First-principles data

crystal & space group & method & remark & result \\
\hline
SbS2 & C2/m & r2SCAN+rVV10 & without LO-TO splitting & highest zone-center phonon frequency 482 cm⁻¹ \\
Cu$_8$O$_7$ & Cm & r2SCAN & - & rms displacement at 298 K (Cu, a) 0.094 Å; rms displacement at 298 K (Cu, b) 0.103 Å; rms displacement at 298 K (Cu, c) 0.097 Å; rms displacement at 298 K (O, a) 0.091 Å; rms displacement at 298 K (O, b) 0.107 Å; rms displacement at 298 K (O, c) 0.096 Å \\